DFT results

Compound  Case  Theory  Remark  ⟨ICOHP⟩ of intact Pd–Pd back bonds, before modification, surface Pd sites taking up 1 added O [eV]  Mean ICOHP of the intact Pd–Pd back bonds after modification, for surface Pd bonded to 1 added O [eV]
Pd(111) surface carrying 7.6 adsorbed oxygen atoms per nm², with no termination before adsorption  0.79 nm² cell  r2SCAN+rVV10  a rebuilt layer, which a real surface needn't reach; from a provisional projection; its electronic state is in doubt; r2SCAN+rVV10's magnetism here may be an artefact  -0.90  -0.87